First-principles data

Q: What does r2SCAN give for rock salt calcium sulfide (Fm-3m)?
A: The ρ is 2.59 g/cc, the formation energy with respect to competing phases is -399 meV per atom and the cohesive energy per atom is 4.98 eV/atom.
In experiments on it, the density is 2.59 g/cm³ (cubic, 298 K) and the cohesive energy is 228 kcal/mol (298 K).

Task: estimate the r2SCAN result for VFe₂Si (Fm-3m).
Answer: formation energy per atom -0.4 eV/atom

Q: What does r2SCAN give for Li2RhGeO6 (Pnn2)?
A: The formation energy per atom is -1.4 eV/atom.

Q: What does r2SCAN give for SnZrGe (P2₁/m)?
A: The theoretical energy band gap is 0.0 eV.

Q: What does r2SCAN give for Cu5AlO4 (C2)?
A: The formation energy per atom is -1.0 eV/atom.

Task: estimate the r2SCAN result for InAgSb₂ (P4₂/mmc).
Answer: formation energy per atom 0.2 eV/atom

Q: What does r2SCAN+U give for MoFe₂O₆ (R3m)?
A: The largest atom-resolved magnetic moment is 3.84 μB, the saturation magnetisation μ_0M_s is 0.00 T and the energy advantage of parallel spin alignment over the best alternative arrangement is -196 meV per magnetic atom.

Task: estimate the r2SCAN+U result for Ti₂Sc₁₆Fe₃Cu₁₅O₃₇N₂ (P-62m).
Answer: energy lowering from the most stable collinear to a non-collinear spin structure 32.8 meV per magnetic atom, stabilisation energy of non-collinear magnetic order at fixed crystal structure 39.9 meV per magnetic atom, energy gain of noncoplanar order over the lowest coplanar or collinear state 0.0 meV per magnetic atom, stabilization energy of the most stable spin configuration found, collinear or not, relative to the trial's own configuration 32.8 meV per magnetic atom, relative spin angle θ for the closest neighbors that are not collinear 120 degrees and resultant moment per magnetic site with spin orientations relaxed 0.00 μB

Q: What does r2SCAN+rVV10 give for Ga₂Ge₂O₁₂C₂ (C2/c)?
A: The ρ is 4.41 g/cc, the formation energy with respect to competing phases is 89 meV per atom and the cohesive energy per atom is 5.15 eV/atom.

Q: What does r2SCAN+U give for FeScRuO5 (I4/mmm)?
A: The theoretical Eg (direct) is 1.14 eV.

Q: What does r2SCAN+U give for CoGaNbO6 (C2) (remark: the magnetic order is undecided)?
A: The largest atom-resolved magnetic moment is 0.88 μB, the saturation magnetisation μ_0M_s is 0.11 T and the energy advantage of parallel spin alignment over the best alternative arrangement is 0.0 meV per magnetic atom.

Task: estimate the r2SCAN+U+rVV10 result for CoMo2F12 (P-1).
Answer: ρ 4.11 g/cc and formation energy with respect to competing phases 8 meV per atom